crystal, symmetry, system, functional, result
tetragonal Ga2S2Te, #109, ε_biax = +3.6% in the (001) plane, r2SCAN+D3(BJ), cell volume per atom 27 Å³/atom
monoclinic NiPdGe2, #11, cell parameters taken from PdNiSi2, DFT (PBE), DOS near E_F (about ±0.2 eV) 0.312 states/eV per atom